First-principles data

* Zr8C5 [R-3m]: r2SCAN Wulff shape elongation 1, flatness of the minimum-surface-energy crystal shape 1.1, area-weighted mean surface energy from the Wulff construction 1.92 J/m2, E_form (5 nm NP) -0.559 eV per atom
* Sr2ZnMoO6 [I4/m]: r2SCAN+rVV10 Wulff shape elongation 1.02, flatness of the minimum-surface-energy crystal shape 1, percentage area of the main crystallographic form in the equilibrium habit 26 %, area-weighted mean surface energy from the Wulff construction 1.23 J/m2, E_form (5 nm NP) -2.538 eV per atom, sphericity of the Wulff shape 0.96
* δ-Ni₅Ga₃: r2SCAN Wulff shape elongation 1.03, flatness of the minimum-surface-energy crystal shape 1.027, area-weighted mean surface energy from the Wulff construction 1.67 J/m2, E_form (5 nm NP) -0.201 eV per atom, sphericity of the Wulff shape 0.91
* InNbS₂ [P6̄m2, no. 187]: r2SCAN+rVV10 (remark: with most of the surface rearranged) Wulff shape elongation 1, flatness of the minimum-surface-energy crystal shape 2.345, percentage area of the main crystallographic form in the equilibrium habit 47 %, area-weighted mean surface energy from the Wulff construction 0.78 J/m2, E_form (5 nm NP) -0.920 eV per atom, sphericity of the Wulff shape 0.84
* Ba3Pd2Bi7 [Cmmm]: r2SCAN+rVV10 Wulff shape elongation 1.11, flatness of the minimum-surface-energy crystal shape 1.05, percentage area of the main crystallographic form in the equilibrium habit 38 %, area-weighted mean surface energy from the Wulff construction 0.562 J/m2, E_form (5 nm NP) -0.533 eV per atom, sphericity of the Wulff shape 0.95
* CoSb2O6 [P42/mnm]: r2SCAN Wulff shape elongation 1.18, flatness of the minimum-surface-energy crystal shape 1, percentage area of the main crystallographic form in the equilibrium habit 54 %, area-weighted mean surface energy from the Wulff construction 1.35 J/m2, E_form (5 nm NP) -1.394 eV per atom, sphericity of the Wulff shape 0.94
* MnPdF₆ [R3̄, no. 148]: r2SCAN+rVV10 Wulff shape elongation 1.15, flatness of the minimum-surface-energy crystal shape 1
* Ca₂ZnN₂ [I4/mmm, no. 139]: r2SCAN+rVV10 Wulff shape elongation 1.31, flatness of the minimum-surface-energy crystal shape 1, percentage area of the main crystallographic form in the equilibrium habit 64 %, area-weighted mean surface energy from the Wulff construction 0.92 J/m2, E_form (5 nm NP) -0.778 eV per atom, sphericity of the Wulff shape 0.82